LaRu (space group P6_3/mmc, no. 194) was studied in PBEsol, where its bulk modulus equals 94 GPa.
Within PBEsol, SrCaRh2Sn2 (space group Imma, no. 74) is found to have a bulk modulus of 56 GPa.
GaAl5P5As (space group Cm, no. 8) was studied in PET-OMat-S (machine-learned potential), where its bulk modulus equals 79 GPa.
CdHgZn2Se4 (space group R3m) was studied in PET-MAD-S 1.6+D3(BJ) (machine-learned potential), where its bulk modulus equals 55 GPa.